DFT results

| compound | space group | case | functional | result |
|---|---|---|---|---|
| ordered Hf0.5Zr0.5Cu | P1, no. 1 | - | r²SCAN, quasi-harmonic to first order | mean linear thermal expansion coefficient at 300 K from r2SCAN 10.6 ppm/K; linear thermal expansivity α averaged from 300 K to 1000 K using the r2SCAN meta-GGA 11.2 ppm/K; average Grüneisen parameter at 300 K (r2SCAN) 1.73; constant-volume thermal pressure coefficient at 300 K from the r2SCAN functional 4.13 MPa/K |
| LaZn2NbN4 | I-42m, no. 121 | - | r²SCAN with independent particles and HSE06's gap, at 589 nm | birefringence at 589 nm (if below the direct band gap) 0.105; refractive index at 589 nm (for photon energies below the direct gap) 2.82 |
| GaAlSiO4 | R3c | - | r2SCAN | E_form -2.6 eV atom⁻¹ |
| MgCuAs | I-4c2, no. 120 | temperature: 600, bands: hse06, doping: 21 | Boltzmann transport at a constant relaxation time (r²SCAN's bands fitted to HSE06's, with spin-orbit coupling) | CRTA Seebeck coefficient α at an n-type doping level of 10²¹ cm⁻³ and 600 K -69 μV/K; electron conductivity effective mass at n = 10²¹ cm⁻³ and 600 K 0.54 mₑ; Fermi surface complexity factor at an electron concentration of 10²¹ cm⁻³ and 600 K 3.3; (S²σ)_max for electron doping (CRTA, τ = 10 fs, T = 600 K) 12.1 μW/(cm K²); (S²σ)_max for electron doping along the highest-PF axis (CRTA, τ = 10 fs, T = 600 K) 15.4 μW/(cm K²); n-type PF_best/PF_worst at 600 K and the optimal doping for the best axis 1.4 |